Simulation summary

When a chalcopyrite cadmium germanium arsenide(001) slab (terminated by a half-occupied layer of As, with CdGe beneath) is calculated with r2SCAN+rVV10, the surface relaxation Δz of the outer As atoms (relative to the slab center, outward positive) is 0.15 angstrom.
When a Co₂PdNb₄Se₁₂(201̄) slab in C2/m (Se-terminated, with Se and Se beneath) is calculated with r2SCAN+rVV10, the surface relaxation Δz of the outer Se atoms (relative to the slab center, outward positive) is 0.03 angstrom.